First-principles data

PET-MAD-S 1.6 (machine-learned potential) predicts that Hg2Pt (space group P4/mmm) (uniaxial [110] strain of -3%) has a strain energy Es of 2.457 meV per atom and a uniaxial stress (tension positive) of -1.167 GPa.